When wide sample 6 of the Si0.5Ge0.5/amorphous Ti0.50(Si,Ge)0.50 interface with Se in place of Si at site 1 of layer 1 (surrounded by 1 Ge and 3 Si) is calculated with r²SCAN, the volume added by the dopant is 5.44 Å³, the energy left once the dopant is taken out is 0.00085 eV and the volume change left once the dopant is taken out, in size is 0.0096 Å³.
We ran r2SCAN (our DFT code, on VASP's structure) on Al_Si at the a-Ti0.50Si0.50/Si contact (plane 3, site 1, 4 Si neighbours, sample 2) and found that its segregation energy from the bulk is -1.07 eV and its shift of the electron barrier is 0.247 eV.
We ran a tunnelling model on HSE06+SOC on P_Ge at the a-Ti0.50(Si,Ge)0.50/Si0.5Ge0.5 contact (plane 5, site 3, 2 Ge + 2 Si neighbours, sample 22) and found that its log10 of the contact resistivity in Ω cm² is -9.48.
When O2 on Ru(0001) precovered with 1/2 ML O under +2% strain is calculated with r2SCAN (our DFT code, free layers: 2, k points: 12, layers: 6), the O2 dissociation barrier is 0.00 eV, the O2 dissociative adsorption energy is -4.04 eV and the work function before O2 arrives is 5.77 eV.
We ran the mean of r2SCAN and BEEF-vdW on O/Pd(1 ML)/Au(111) (30 L O2 dosed at 200 K) and found that its adsorption energy of the last O atoms is -1.25 eV and its mean O adsorption energy is -1.29 eV.
We ran r2SCAN (VASP, on a learned potential's structure, cutoff ev: 450, mesh ang: 32, semicore: True) on the Ru (10-15) GB + C interstitial (site #2) and found that its segregation energy per defect is -1.36 eV.
When Si0.5Ge0.5 contacted by amorphous Ti0.50(Si,Ge)0.50 (wide sample 7) with Ga in place of Ge at site 7 of plane 4 (neighboring atoms: 3 Ge, 1 Si) is calculated with HSE06+SOC, the segregation energy from the bulk is -0.36 eV and the shift of the electron barrier is 0.362 eV.
We ran r2SCAN (our DFT code, on VASP's structure) on B substituting for Si on the film side of the interface between Si and amorphous Ti0.33Si0.67 (sample 1, site 12, coordinated by 4 Ti and 4 Si) and found that its segregation energy from the bulk is -0.71 eV and its shift of the electron barrier is 0.024 eV.
We ran CCSD(T) (PySCF, jul-cc-pV(D+d)Z) on CF2 leaving F3Si-CF3 and found that its barrier is 1.169 eV.
We ran LDA (SIESTA, on a learned potential's structure, single-ζ) on a Σ19(116) grain boundary in Mo with S for its roomy atom and found that its specific resistance is 0.865 fΩ m².
When Si hopping along Si²⁺-O-Si³⁺ at a Si(110)/SiO2 interface, model C (across 28: Si-O-Si 144°) at +3.2% strain is calculated with HSE06 (VASP, on relaxed structures, arrangements: 3, test path: True), the migration barrier is 2.37 eV.
When S migration along Si²⁺-O-Si⁴⁺ at the Si(001)/SiO2 interface (model A, across site 15, Si-O-Si angle 142°) is calculated with r2SCAN (VASP, on a learned potential's structure, mesh: 2), the migration barrier is 0.9 eV.
We ran HSE06 on Sb jump in a-SiO2 (model C, path O–Si⁴⁺–O, site 60, θ(Si–O–Si) = 131°, 129°) and found that its formation energy relative to the atom in crystalline Si is 3.60 eV, its energy change in the hop is 0.470 eV and its migration barrier is 1.87 eV.
When the insertion reaction Si(NH2)(SiH3) + H3Si–F → H3Si–Si(NH2)(SiH3)–F is calculated with CCSD(T) at the basis limit, the insertion barrier is 41.29 kJ/mol and the reaction energy is -165.88 kJ/mol.
When a Σ3(112) grain boundary in Cu with S for its roomy atom, in a 2-fold cell is calculated with r2SCAN (our DFT code, on a learned potential's structure, mesh ang: 24), the segregation energy per defect is -0.55 eV.
We ran r²SCAN on a Σ3 twist (110) grain boundary in Mo with C in hole 2 and found that its segregation energy per defect is -1.24 eV, its boundary energy is -0.24 J/m², its excess volume is 0.265 Å and its specific resistance is 0.868 fΩ m².
When O* on the Mo(110)-supported W monolayer with -2% applied strain is calculated with the mean of r2SCAN and BEEF-vdW, the O adsorption energy at 1/4 ML is -3.99 eV, the O adsorption energy from 1/4 to 1/2 ML is -3.90 eV, the O adsorption energy from 1/2 to 1 ML is -3.40 eV, the change in work function at 1/4 ML is -0.07 eV, the upright O vibration at 1/4 ML is 519 cm⁻¹ and the energy of swapping the top two layers under oxygen is -0.12 eV/atom.
We ran r2SCAN (CP2K, on a learned potential's structure, transmission mesh ang: 130) on the Ru (20-21) GB + O interstitial (site #1) and found that its specific resistance is 0.801 fΩ m².
When a Σ7(123) copper grain boundary in a 2-fold cell with sulfur in interstice 3 and carbon replacing the host atom at the small-volume site is calculated with HSE06 (our DFT code, on a learned potential's structure, coarse mesh), the segregation energy per defect is -0.69 eV and the boundary energy is 0.39 J/m².
When oxygen adsorbed on Ti(0001) strained by +2% is calculated with the mean of r2SCAN and BEEF-vdW, the O adsorption energy at 1/4 ML is -6.12 eV, the O adsorption energy from 1/4 to 1/2 ML is -5.84 eV, the O adsorption energy from 1/2 to 1 ML is -5.08 eV, the change in work function at 1/4 ML is -0.18 eV, the upright O vibration at 1/4 ML is 458 cm⁻¹ and the energy of swapping the top two layers under oxygen is 0.00 eV/atom.
We ran r2SCAN (VASP, free layers: 3, k points: 16, layers: 6) on O* on the Tc monolayer of Tc/Ir/Re(0001) and found that its O adsorption energy at 1/4 ML is -4.00 eV and its change in work function at 1/4 ML is -0.07 eV.
When O/Ru/Os/Ru(0001) at +1% strain is calculated with the mean of r2SCAN and BEEF-vdW, the O adsorption energy at 1/4 ML is -2.84 eV, the O adsorption energy from 1/4 to 1/2 ML is -2.24 eV and the energy of swapping the top two layers under oxygen is 0.18 eV/atom.
When the Σ3(112) molybdenum grain boundary containing oxygen in interstice 1 and carbon in interstice 3 is calculated with r²SCAN, the excess volume is 0.929 Å and the specific resistance is 2.642 fΩ m².
When Si-site Sb at the junction of amorphous Ti0.50(Si,Ge)0.50 with Si0.5Ge0.5 (sample no. 12, layer 3, site no. 2, local environment: 2 Ge, 2 Si) is calculated with r2SCAN (our DFT code, on VASP's structure, k points: 4, spin orbit: False), the segregation energy from the bulk is -0.82 eV and the shift of the electron barrier is -0.870 eV.